DFT results

Q: What does r2SCAN give for ZnO (wurtzite), Li content 4.17% and Y content 4.17% of cation sites (zero stress, one Zn44Li2Y2O48 special quasirandom structure (SQS), single-domain) (remark: the same calculation in r2SCAN+rVV10 missed its lab check)?
A: The 33 component of the piezoelectric strain tensor d is 17.3 pm/V, the 31 component of the piezoelectric strain tensor d is -8.1 pm/V, the 15 component of the piezoelectric strain tensor d is -13.4 pm/V and the effective thin-film piezoelectric constant d33,f, clamped in plane, along c is 8.02 pm/V.

Task: estimate the LDA result for AlN (wurtzite), Zn content 16.7% and V content 8.33% of cation sites (zero stress, one Al36Zn8V4N48 special quasirandom structure (SQS), single-domain) (remark: the same calculation in r2SCAN+rVV10 missed its lab check; the gap is narrow, which makes responses unsure).
Answer: 33 component of the piezoelectric strain tensor d 6.6 pm/V, 31 component of the piezoelectric strain tensor d -2.7 pm/V, 15 component of the piezoelectric strain tensor d -2.9 pm/V and effective thin-film piezoelectric constant d33,f, clamped in plane, along c 4.68 pm/V

Q: What does r2SCAN+rVV10 give for polar orthorhombic (Pca21) ZrO2 with Y on 12.5% of the cation sites and compensating vacancies on 3.12% of the O sites, with the dopants filling adjacent cation planes in turn, normal to the polar phase's a axis (stress-free, Zr28Y4O62 cell, single domain, axis 1 the long one and 3 along the polarization as counted from fluorite) (remark: not checked against measurements; the polar phase is strongly distorted)?
A: The 33 component of the piezoelectric strain tensor d is -1.7 pm/V, the 31 component of the piezoelectric strain tensor d is 1.9 pm/V, the 32 component of the piezoelectric strain tensor d is -2.3 pm/V, the 15 component of the piezoelectric strain tensor d is 3.3 pm/V, the 24 component of the piezoelectric strain tensor d is 21.0 pm/V and the effective thin-film piezoelectric constant d33,f, clamped in plane, along c is -1.95 pm/V.

Q: What does PBEsol give for polar o-Hf0.5Zr0.5O2 with 18.8% of the cations replaced by Sc and 4.69% of the O sites left vacant as compensation (stress-free, one Hf13Zr13Sc6O61 SQS, monodomain, 1 = long axis, 3 = polarization direction with fluorite as the nonpolar reference) (remark: not checked against measurements; the polar phase is strongly distorted; a more distorted form of the stress-free polar phase is lower; uncertain, as one strain is very soft; functionals disagree widely)?
A: The 33 component of the piezoelectric strain tensor d is 0.0 pm/V.

Task: estimate the LDA result for wurtzite GaN with Be on 25% of the cation sites and Si on 25% of the cation sites (stress-free, one quasi-random Ga24Be12Si12N48 cell, single domain) (remark: the same calculation in r2SCAN+rVV10 missed its lab check).
Answer: 33 component of the piezoelectric strain tensor d 2.0 pm/V, 31 component of the piezoelectric strain tensor d -1.0 pm/V, 15 component of the piezoelectric strain tensor d -1.8 pm/V and effective thin-film piezoelectric constant d33,f, clamped in plane, along c 1.56 pm/V

Q: What does LDA give for GaN (wurtzite), Mg content 8.33% and Nb content 4.17% of cation sites (zero stress, one Ga42Mg4Nb2N48 special quasirandom structure (SQS), single-domain) (remark: the same calculation in r2SCAN+rVV10 missed its lab check)?
A: The 33 component of the piezoelectric strain tensor d is 3.9 pm/V, the 31 component of the piezoelectric strain tensor d is -1.9 pm/V, the 15 component of the piezoelectric strain tensor d is -3.5 pm/V and the effective thin-film piezoelectric constant d33,f, clamped in plane, along c is 2.76 pm/V.

Task: estimate the r2SCAN+rVV10 result for polar Pca2₁ ZrO2 with cation-site fractions of 12.5% Ga and 12.5% Ta (stress-free, one Zr24Ga4Ta4O64 SQS, monodomain, 1 = long axis, 3 = polarization direction with fluorite as the nonpolar reference) (remark: not checked against measurements; linear only in small strains; functionals disagree widely).
Answer: 33 component of the piezoelectric strain tensor d -7.6 pm/V and effective thin-film piezoelectric constant d33,f, clamped in plane, along c -12.55 pm/V

Q: What does r2SCAN give for w-Ga0.75Sc0.25N:In with In at 16.7% of cation sites (zero stress, one Ga28Sc12In8N48 special quasirandom structure (SQS), single-domain) (remark: the same calculation in r2SCAN+rVV10 missed its lab check)?
A: The 33 component of the piezoelectric strain tensor d is 9.2 pm/V, the 31 component of the piezoelectric strain tensor d is -3.8 pm/V, the 15 component of the piezoelectric strain tensor d is -3.8 pm/V and the effective thin-film piezoelectric constant d33,f, clamped in plane, along c is 5.69 pm/V.